Compound	Space group	Functional	Remark	Enthalpy of mixing ΔH_mix from the C2/m end members Al4GeO8 and Sc4GeO8 [meV atom⁻¹]
Sc2Al2GeO8	C2/m, No. 12	MACE-MPA-0+D3(BJ) (machine-learned potential)	doubtful: the cell and its end members may not have kept one structure	53.38
Sc3AlGeO8	Cm, No. 8	r2SCAN meta-GGA	doubtful: the cell and its end members may not have kept one structure	61.22